Computed values

1. ZnAu₄LaMg₂ in R3̄m: DFT-HSE06 average DOS within approximately ±0.2 eV of the Fermi level 0.415 states/eV per atom
2. (100) NiPtFe surface in C2, 8.5 Å thick: DFT-HSE06 average DOS within approximately ±0.2 eV of the Fermi level 0.296 states/eV per atom, spin polarization near the Fermi level -21.78 %, maximum local spin moment 3.551 Bohr magnetons
3. Mg3PdZn, (110) film, about 9 Å thick (on the ordered crystal's own axes), with In for the outermost Mg: mBEEF average DOS within approximately ±0.2 eV of the Fermi level 0.357 states/eV per atom
4. VNbC in C2/m: DFT-HSE06 average DOS within approximately ±0.2 eV of the Fermi level 0.252 states/eV per atom
5. TaNb2 in Cmmm: r2SCAN+SOC average DOS within approximately ±0.2 eV of the Fermi level 1.404 states/eV per atom
6. Al₈In in I4/mmm: DFT (LDA) average DOS within approximately ±0.2 eV of the Fermi level 0.428 states/eV per atom
7. (112̄0) Sn₂In₆Mg surface in P3̄m1, 5.2 Å thick: optB88-vdW (remark: doubtful) average DOS within approximately ±0.2 eV of the Fermi level 0.514 states/eV per atom
8. (001) Pd₂AsSe surface in P2₁/c, 11.4 Å thick: TM average DOS within approximately ±0.2 eV of the Fermi level 0.472 states/eV per atom
9. (110) AgPdZr surface in I4mm, 9.8 Å thick: DFT-HSE06 average DOS within approximately ±0.2 eV of the Fermi level 0.458 states/eV per atom
10. CoNbSi in P4/nmm: DFT-HSE06 average DOS within approximately ±0.2 eV of the Fermi level 0.334 states/eV per atom
11. (100) CuTiHf surface in P4/nmm, 7.6 Å thick: DFT-HSE06 average DOS within approximately ±0.2 eV of the Fermi level 0.572 states/eV per atom
12. (112̄0) GaV₂C surface in R3̄m, 4.4 Å thick: DFT-PBEsol average DOS within approximately ±0.2 eV of the Fermi level 0.540 states/eV per atom
13. (010) Ni₂Co₃Ru₂ surface in Cm, 8.9 Å thick: DFT-r2SCAN average DOS within approximately ±0.2 eV of the Fermi level 0.964 states/eV per atom, spin polarization near the Fermi level -38.67 %, maximum local spin moment 2.150 Bohr magnetons
14. (100) Sn₂Sc₂Mg surface in P4/mbm, 11.1 Å thick: DFT-PBEsol average DOS within approximately ±0.2 eV of the Fermi level 0.705 states/eV per atom
15. Co4Ni5 in I4/mmm, (001) surface, 6.9 Å film: r2SCAN+rVV10 average DOS within approximately ±0.2 eV of the Fermi level 0.999 states/eV per atom, spin polarization near the Fermi level -71.92 %, maximum local spin moment 2.100 Bohr magnetons
16. (100) CuRhZrSi₂ surface in I4̄m2, 7.5 Å thick: DFT-HSE06 average DOS within approximately ±0.2 eV of the Fermi level 0.514 states/eV per atom
17. (100) WRuO₅ surface in Pmma, 5.8 Å thick: DFT-PBEsol average DOS within approximately ±0.2 eV of the Fermi level 0.590 states/eV per atom
18. Al₂InZn₂ in I4/mmm: DFT-HSE06 average DOS within approximately ±0.2 eV of the Fermi level 0.220 states/eV per atom
19. AuCo₂Sc₄, (0001) thin film, thickness t ≈ 14 Å (ordered-cell indices): DFT-PBEsol average DOS within approximately ±0.2 eV of the Fermi level 0.665 states/eV per atom
20. (101̄0) Au₂ScMg surface in P6₃/mmc, 11.8 Å thick: DFT-HSE06 average DOS within approximately ±0.2 eV of the Fermi level 0.473 states/eV per atom
21. (101̄0) Co₃Y₂Ge surface in P6₃/mmc, 4.5 Å thick: HSE12s average DOS within approximately ±0.2 eV of the Fermi level 0.472 states/eV per atom, maximum local spin moment 2.156 Bohr magnetons
22. NbMo2Se4Te2 in Cm: N12 average DOS within approximately ±0.2 eV of the Fermi level 0.540 states/eV per atom
23. Mn2Zn5 in C2/c, (001) surface, 10.2 Å film: HISS (remark: not the ground state) average DOS within approximately ±0.2 eV of the Fermi level 0.304 states/eV per atom, spin polarization near the Fermi level -20.11 %, maximum local spin moment 4.575 Bohr magnetons
24. (0001) Cu₉NiPt₂ surface in P3̄m1, 18.8 Å thick: EV93 average DOS within approximately ±0.2 eV of the Fermi level 0.459 states/eV per atom